Simulation summary

[transition-state theory on r2SCAN+rVV10] bare Mo(110), tricarbonyl(trimethylenemethane)ruthenium adsorbed on a full inhibitor layer of acetylacetone (enol) (bound by Hacac → C5H7O2* + ½ H2; 3.3 per nm²), less one molecule per cell,, 1.54 nm² cell (remark: not checked against measurements; it binds more strongly between the inhibitors; rates may be too high at low temperature; with estimated vibrations): Arrhenius desorption activation energy of the intact molecule at 250 °C = 0.83 eV, log10 of the attempt frequency for molecular desorption in s⁻¹ at 250 °C = 20.0, base-10 logarithm of the rate constant for desorption of the intact molecule in s⁻¹ at 150 °C = 10.1, base-10 logarithm of the rate constant for desorption of the intact molecule in s⁻¹ at 250 °C = 12.0